Simulation summary

r²SCAN+rVV10 gives an isolated slab with 6 metal-atom layers built from bulk P21/c Hf₀.₅Zr₀.₅O₂ in the (1̄11) orientation (Hf and Zr in alternate planes, bare, 2 In on Hf sites and 1 O vacancy per 44 Å² cell, dopants in the outermost cation layer) (remark: not checked against measurements) a mean effective coordination number (ECoN) of In of 5.35, an average bond length d_avg at the In site of 2.173 angstrom, a mean In Bader charge of 1.92 e, a closest In···In contact distance of 3.36 angstrom, a smallest separation between indium and a vacant oxygen site of 2.18 angstrom and a change in bond vectors far from the dopant atoms (mean) of 0.00 angstrom.